DFT results

excess Cu atom in non-crystalline Ru50Ti50, initially placed in the largest voids and relaxed, averaged over sites
functional: PBEsol on r2SCAN geometries
remark: not checked against measurements; a learned potential made the glass; the glass settled further at some sites
solution energy relative to bulk Cu: 0.24 eV

OH-terminated hexagonal La2O3(0001) at a coverage of 10.0 OH nm⁻², butanethiol adsorbed, A = 1.20 nm², P = 10 Pa
functional: transition-state theory on rev-vdW-DF2//r2SCAN+rVV10
remark: not checked against measurements; includes a rearrangement of the surface; the slab has a lower form; the surface has many forms, and lower ones may exist
log10 of the equilibrium site occupancy (fraction of sites) by the intact molecule at 250 °C, neglecting reactions: -7.4

F-covered Cu(110) at a coverage of 16.7 F atoms/nm², starting from the clean surface, 0.72 nm² surface cell
functional: r2SCAN+rVV10
remark: a rebuilt layer, which a real surface needn't reach
broken back-bond count per simulation cell: 19

HfCp2Cl2 adsorbed on Si(100)-(2×1), with one OH and one H on each dimer, and every OH on the same side of the row, 0.85 intact molecules per nm²
functional: r2SCAN+rVV10
net charge of the adsorbed species by Bader partitioning: 0.03 e
ΔE_vac on adsorption: -0.23 eV